CdZnSeTe in P3m1, (11-20) surface, 8.5 Å film | HSEsol | EA 3.6 eV
AlGa₃N₃P in #8, (010) surface, 6.7 Å thick layer | LDA | EA 4.0 eV